{"formula": "Ti4CN3", "sg": "Amm2", "xc": "DFT-r2SCAN", "atomic volume [Å^3/atom]": 10.0}